First-principles data

Compound; Space group; Case; Theory; Remark; Result
tetragonal Ni2AuSi; P4/mmm; -; OFR2; -; "DOS near EF (about ±0.2 eV) 0.740 states/eV per atom; ⟨vF⟩ 3.199 10⁵ m/s"
cubic FeIr7; Fm-3m; at 5 GPa; AM05; "not the ground state; doubtful"; DOS near EF (about ±0.2 eV) 1.091 states/eV per atom
AuGeAs2; C2/m; -; LDA; -; "DOS near EF (about ±0.2 eV) 0.335 states/eV per atom; ⟨vF⟩ 8.977 10⁵ m/s"
tetragonal NbNi2Si3; P-4m2; -; HSE06; -; "DOS near EF (about ±0.2 eV) 0.319 states/eV per atom; modulus of rigidity (Hill average) 64.97 GPa; polycrystalline Young's modulus (Hill) 173.8 GPa; elastic constant C11 311.0 GPa; elastic constant C12 90.22 GPa; elastic constant C13 132.1 GPa"
monoclinic TaVC; Cm; -; LDA; -; DOS near EF (about ±0.2 eV) 0.496 states/eV per atom
Mn4Pt3Ni; P4/mmm; on the lattice of Mn4Co3Ni; HSE06; -; "DOS near EF (about ±0.2 eV) 0.224 states/eV per atom; spin polarisation of the electronic states near the Fermi level 7.36 %; largest atomic spin magnetic moment 4.244 μB"
Ba2Li3Ge; R-3m; on the lattice of Ba2Mg3Ge; r2SCAN; -; DOS near EF (about ±0.2 eV) 1.071 states/eV per atom
monoclinic La4CSeS2; P2/m; -; LAK; -; DOS near EF (about ±0.2 eV) 0.337 states/eV per atom
tetragonal Ca2Sb; P4/nmm; -; vdW-DF-cx; -; DOS near EF (about ±0.2 eV) 1.095 states/eV per atom
tetragonal LaRu2Si2N; I4/mmm; +3% uniaxial strain along [110], other dimensions held; r2SCAN; -; "DOS near EF (about ±0.2 eV) 0.224 states/eV per atom; strain energy per atom 11.74 meV/atom; uniaxial stress (tension positive) 7.662 GPa"
orthorhombic Sn3Si2C3; Fmm2; -; HISS; -; DOS near EF (about ±0.2 eV) 0.241 states/eV per atom
tetragonal LuY2Cu; P4/mmm; on the lattice of LaY2Cu; SCAN; -; "DOS near EF (about ±0.2 eV) 1.511 states/eV per atom; ⟨vF⟩ 2.324 10⁵ m/s"
tetragonal CaNi3B; P4mm; -; optPBE-vdW; -; DOS near EF (about ±0.2 eV) 0.511 states/eV per atom
PdSn2; Fm-3m; -3% uniaxial strain along [001]; r2SCAN; -; "DOS near EF (about ±0.2 eV) 0.356 states/eV per atom; ⟨vF⟩ 10.08 10⁵ m/s; uniaxial stress (tension positive) -1.813 GPa"
hexagonal Mg2HfZn6; P6/mmm; -; PBEsol; -; "DOS near EF (about ±0.2 eV) 0.420 states/eV per atom; modulus of rigidity (Hill average) 40.96 GPa; polycrystalline Young's modulus (Hill) 105.5 GPa; elastic constant C11 159.5 GPa; elastic constant C12 58.21 GPa; elastic constant C13 47.96 GPa"
orthorhombic Ta4Pt; Fmmm; -; HSE06; -; DOS near EF (about ±0.2 eV) 0.793 states/eV per atom